Simulation summary

| formula | space group | system | theory | remark | result |
|---|---|---|---|---|---|
| ordered LiTa0.5Nb0.5O3 | R3 | uniaxially strained by -1.5% along [0001] | PBEsol | - | strain energy 1.642 meV/atom; uniaxial stress σ (positive in tension) -3.174 GPa |
| Cu2Al3 | P-3m1 | +1.6% biaxial strain in the (0001) plane, other dimensions held | PET-OMat-S (machine-learned potential) | - | strain energy 5.586 meV/atom; mean in-plane stress σ∥ (positive = tensile) 3.505 GPa |
| Hf1 O8 Si1 Sn2 | Cmm2 | uniaxially strained by -1.5% along [010] | SevenNet-l3i5+D3(BJ) (machine-learned potential) | - | strain energy 3.599 meV/atom; uniaxial stress σ (positive in tension) -6.965 GPa |
| ordered In0.5GaAl0.5Se3 | R3 | -0.8% (0001) biaxial strain | PET-MAD-S 1.6 (machine-learned potential) | - | strain energy 1.302 meV/atom; mean in-plane stress σ∥ (positive = tensile) -1.196 GPa |
| F3 Li2 Na1 | I4/mmm | uniaxially strained by -1% along [001] | PBE | - | strain energy 0.407 meV/atom; uniaxial stress σ (positive in tension) -0.929 GPa |
| HfZrO4 | Pmmn | -0.75% biaxial strain in the (001) plane | PBEsol | - | strain energy 2.535 meV/atom; mean in-plane stress σ∥ (positive = tensile) -4.559 GPa |
| C1 Fe1 O2 Sr1 | P4/mmm | +2.4% equibiaxial strain in (100), other strain components zero | PBEsol | doubtful | strain energy 13.49 meV/atom |
| Bi2Te3 | - | sheet, +3% uniaxial strain along a shortest lattice vector | PBEsol | - | strain energy 4.483 meV/atom; uniaxial stress (tension positive) 1.460 N/m |
| Nb2Co2CuAg | Pmma | +1.5% shear strain between [100] and [010] | PET-OMat-S (machine-learned potential) | - | strain energy 0.685 meV/atom; shear component of the stress tensor 1.013 GPa |
| TaNbO5 | P2/m | -1.5% biaxial strain in the (001) plane | PET-MAD-S 1.6 (machine-learned potential) | - | strain energy 3.908 meV/atom; mean in-plane stress σ∥ (positive = tensile) -2.755 GPa |
| spinel MgGa2O4 | - | +4.5% (001) biaxial strain | revPBE | - | strain energy 21.23 meV/atom; mean in-plane stress σ∥ (positive = tensile) 6.453 GPa |
| La2 O10 Ti3 Zn1 | I-4m2 | +1% (001) biaxial strain | PBE | - | strain energy 1.728 meV/atom; mean in-plane stress σ∥ (positive = tensile) 2.280 GPa |
| SiGe | Pmma | -1% biaxial strain in the (010) plane | PBE | - | strain energy 2.425 meV/atom; mean in-plane stress σ∥ (positive = tensile) -1.779 GPa |
| Ge2 Sb1 Sc1 Te5 | P3m1 | uniaxially strained by +1% along [1-100] | rev-vdW-DF2 | - | strain energy 0.516 meV/atom; uniaxial stress σ (positive in tension) 0.602 GPa |
| ordered Sn0.5Ge0.5 | Fmmm | applied [010]–[100] shear of +2.25% | PET-OMAD-S (machine-learned potential) | - | strain energy 0.895 meV/atom; shear component of the stress tensor 0.560 GPa |
| ordered PdNiGe0.5Si1.5 | Pm | +1.5% (010) biaxial strain | MACE-MPA-0 (machine-learned potential) | - | strain energy 2.974 meV/atom; mean in-plane stress σ∥ (positive = tensile) 2.297 GPa |
| In1 O4 Sc1 Zn1 | R3m | +2% (0001) biaxial strain | MACE-MPA-0+D3(BJ) (machine-learned potential) | - | strain energy 8.715 meV/atom; mean in-plane stress σ∥ (positive = tensile) 5.207 GPa |
| N8 Si5 Zr1 | I-4 | -0.75% (001) biaxial strain | GFN1-xTB (tight binding) | - | strain energy 0.851 meV/atom; mean in-plane stress σ∥ (positive = tensile) -1.663 GPa |
| Sb1 Te1 Th1 | P4/nmm | +2% equibiaxial strain in (100), other strain components zero | r2SCAN | - | strain energy 11.72 meV/atom; mean in-plane stress σ∥ (positive = tensile) 2.958 GPa |
| BiSbAs2O8 | Pm | +1% uniaxial strain along [001] | rVV10 | - | strain energy 0.201 meV/atom; uniaxial stress σ (positive in tension) 0.485 GPa |
| Ga2 O3 | R-3 | uniaxially strained by +1.2% along [0001] | PBEsol | - | strain energy 0.978 meV/atom; uniaxial stress σ (positive in tension) 2.669 GPa |
| ordered Ta0.25Nb0.75O2 | Cmmm | +2% equibiaxial strain in (001), other strain components zero | SevenNet-l3i5 (machine-learned potential) | - | strain energy 15.55 meV/atom; mean in-plane stress σ∥ (positive = tensile) 9.671 GPa |
| Al3P2As | C222 | +1.6% biaxial strain in the (001) plane | GFN1-xTB (tight binding) | - | strain energy 3.138 meV/atom; mean in-plane stress σ∥ (positive = tensile) 1.436 GPa |
| ordered Mg0.5Cd0.5Te | P-4m2 | uniaxially strained by -0.8% along [001] | PBEsol | - | strain energy 0.141 meV/atom; uniaxial stress σ (positive in tension) -0.169 GPa |